Calculated properties

formula, space group, case, functional, remark, result, observed
LaPt3Al2, "P6/mmm, No. 191", "substitutional Pb impurity at the Al site, sublattice concentration 1/12", r2SCAN+SOC, doubtful: it includes the strain energy of another functional's geometry, substitution energy E_sub 2.7 eV, -
C15 HfCo2, "Fd-3m, No. 227", "substitutional Ni impurity at the Co site, sublattice concentration 1/16", DFT (r2SCAN), -, N(E) within ~0.4 eV of EF 0.799 states/eV per atom; spin polarization near the Fermi level -31.72 %; net spin magnetic moment per cell 14.94 Bohr magnetons; maximum local spin moment 1.322 Bohr magnetons, -
ScNi2Au, "P4/mmm, No. 123", "neutral Au on the Sc site, calculated in a cell of 32 atoms", hybrid DFT (HSE06), -, N(E) within ~0.4 eV of EF 0.121 states/eV per atom, -
MgY2HfO6, "P21/c, No. 14", "neutral vacancy on the O sublattice (site 3 of 3), calculated in a cell of 40 atoms", HISS, -, calculated width of the largest electronic gap close to EF 4.160 eV; calculated energy separation between the highest filled and lowest empty states 2.905 eV, -
Li2ZnSnSe4, "Pc, No. 7", "substitutional Te impurity at the Se site (site 2 of 4), sublattice concentration 1/16", DFT (r2SCAN), -, calculated width of the largest electronic gap close to EF 1.966 eV; calculated energy separation between the highest filled and lowest empty states 1.966 eV, "undoped Li2ZnSnSe4 (monoclinic, Pc): band gap 1.87 eV"
Ti2Zn5Sn, Pbam, "Cd substituting for Zn (site 3 of 3), 1 in 20", DFT (r2SCAN), -, substitution energy E_sub 0.5 eV, -
MgMnPd6, I4mm, -, hybrid DFT (HSE06), -, N(E) within ~0.2 eV of EF 0.443 states/eV per atom; spin polarization near the Fermi level -54.63 %; maximum local spin moment 4.425 Bohr magnetons, -
TiSn2PtS8, P2/m, "neutral S vacancy (next to 2 Sn and 1 Ti), 24-atom cell", rev-vdW-DF2, -, N(E) within ~0.4 eV of EF 0.155 states/eV per atom, -
Li2YO6I, "R-3, No. 148", -, hybrid DFT (HSE06), -, calculated width of the largest electronic gap close to EF 4.932 eV; calculated energy separation between the highest filled and lowest empty states 4.932 eV, -
BeO (0001) surface, "P63/m, No. 176", 8.3 Å thick film, DFT (r2SCAN), -, ionization potential (IP) 7.7 eV, -
RhPtNiGa (110) surface, "F-43m, No. 216", 4.2 Å thick film, hybrid DFT (HSE06), "doubtful: the cells may be in different spin or electronic states, so their differences needn't come from the stated change", net spin moment 0.5 Bohr magnetons per atom, -
Rb3Bi, -, "(110) film, about 10 Å thick, with Na for the outermost Rb", DFT-PBEsol, -, N(E) within ~0.2 eV of EF 0.569 states/eV per atom, -
YbCdGe, P31m, "neutral Yb-on-Cd antisite, 27-atom cell", DFT-PBEsol, doubtful, N(E) within ~0.4 eV of EF 3.621 states/eV per atom, -
Pt14BiSi20, P1, close pair, DFT (r2SCAN), "doubtful: the cells may differ in a second way, such as a distortion that only some of them made, so their differences needn't come from the stated change", pair interaction energy (negative = attractive) -0.127 eV, -
LaMn3Ge2 (10-10) surface, "P63/mmc, No. 194", 3.5 Å thick film, hybrid DFT (HSE06), -, net spin moment 2.3 Bohr magnetons per atom, -
DyOF (0001) surface, "R-3m, No. 166", 6.3 Å thick film, DFT (r2SCAN), -, net spin moment 1.7 Bohr magnetons per atom, -
CaBe2N2 (100) surface, "I4/mcm, No. 140", 5.5 Å thick film, DFT (r2SCAN), -, surface formation energy 2.4 J/m2, -
Au2Zn2In, "P4/mbm, No. 127", "neutral vacancy on the In sublattice, 30-atom simulation cell, with respect to the elemental phases", hybrid DFT (HSE06), doubtful: it includes the strain energy of another functional's geometry, ΔEf 0.0 eV, -
CsNaSb, "I4/mmm, No. 139", -, DFT-PBEsol, -, V/N 41 Å³/atom, -
In2AlAsSb2, "Pm, No. 6", "neutral Sb on the In site (site 4 of 4), 24-atom simulation cell, with respect to the elemental phases", DFT (r2SCAN), -, ΔEf 1.7 eV, -
Ag7Al3, "P-1, No. 2", "substitutional Zn impurity at the Al site (next to 12 Ag), sublattice concentration 1/9", DFT (r2SCAN), -, N(E) within ~0.4 eV of EF 0.261 states/eV per atom, -
Ir4YBiO12, C2/m, -, HISS, doubtful: this method may have relaxed the cell to another structure than the given one, calculated energy band gap 0.3 eV, -
Sr2Pt2Sb3As, Amm2, -, DFT-PBEsol, -, N(E) within ~0.4 eV of EF 0.363 states/eV per atom, -
Zr3NbAl12, "P4mm, No. 99", "neutral vacancy on the Zr sublattice (site 1 of 3), calculated in a cell of 64 atoms", DFT-PBEsol, -, N(E) within ~0.4 eV of EF 0.302 states/eV per atom, -
AgCuS, Pnma, "(100) surface, 11.9 Å film", BLYP+D3, -, ionization potential (IP) 3.0 eV, -
WTaAs3, "C2/m, No. 12", -, r2SCAN+SOC, -, N(E) within ~0.2 eV of EF 0.365 states/eV per atom, -
Pd2Cu13, P-1, "Ag substituting for Pd, 1 in 4", hybrid DFT (HSE06), -, substitution energy E_sub 0.9 eV, -
PtAu3, "Pmm2, No. 25", "neutral C at an interstitial site, 32-atom cell, Pt-rich growth conditions", vdW-DF-C09, doubtful: it includes the strain energy of another functional's geometry, ΔEf 2.4 eV, -
palmierite-type Ba3Nb2O8, "R-3m, No. 166", "substitutional In impurity at the Nb site, sublattice concentration 1/4", DFT (r2SCAN), -, net spin magnetic moment per cell 2 Bohr magnetons; maximum local spin moment 0.584 Bohr magnetons, -
Pt6CuSb, "P4/mmm, No. 123", -, HISS, -, N(E) within ~0.4 eV of EF 0.458 states/eV per atom, -
In3La2YGa3, "Amm2, No. 38", -, PET-OMAD-S (machine-learned potential), -, V/N 24 Å³/atom, -
Cd3HgS4, "P-43m, No. 215", "substitutional Al impurity at the Hg site, sublattice concentration 1/4", hybrid DFT (HSE06), doubtful: it includes the strain energy of another functional's geometry, substitution energy E_sub -1.1 eV, -